ωB97X-D3(BJ) gives the gas-phase silylation Ru(C2H5)Cp(CO)2 + SiH2Cl2 → Ru(SiHCl2)Cp(CO)2 + C2H6 a Ru–C bond distance (reacting bond, first reactant) of 2.13 Å, a Mayer bond order of the reacting Ru-C bond in the first reactant of 0.91, a q_Hirshfeld(Ru) in the first reactant of 0.33 e, a separation between the H and Si atoms of the second reactant's reacting bond of 1.47 Å and a Mayer bond order in reactant 2 of the H–Si bond involved in the reaction of 0.94.
ωB97X-D3(BJ) gives the transition state of the gas-phase protolysis Ru(dmpd)2 + CH3OH → Ru(CH3O)(dmpd) + Hdmpd (singlet path; Hdmpd: 2,4-dimethyl-1,3-pentadiene, dmpd: 2,4-dimethylpentadienyl) a bond-breaking Ru···C distance of 2.13 Å, a Mayer bond order for the Ru-C bond being cleaved of 1.88, a bond-breaking H···O distance of 1.27 Å, a Mayer bond order for the H-O bond being cleaved of 0.37, a length of the forming Ru–O bond of 2.08 Å and a Mayer bond order (MBO) of the Ru–O bond being formed of 0.44.
ωB97X-D3(BJ) gives the transition state of the gas-phase reaction Ru(cyclo[CHCHCHCHN])(EtCp) + Si(OH)3(Si(OH)3) → Ru(cyclo[CHCHCHCHN])(Si(OH)3) + Si(OH)3(cyclo[C(CH2CH3)CHCHCHCH]) (singlet path, step 2 of 2; second reactant: a molecular model of an oxygen vacancy, which is an Si-Si bond; surface modeled: silica) a d(Ru–C) for the bond broken by the reaction of 2.01 Å, a MBO(Ru–C) for the bond broken during the reaction of 1.47, a scissile Si–Si bond distance of 3.89 Å, a Mayer bond order of the silicon–silicon bond that breaks during the reaction of 0.00, a distance between the Ru and Si atoms that become bonded in the reaction of 2.32 Å and a Mayer bond order for the ruthenium–silicon bond established in the course of the reaction of 0.92.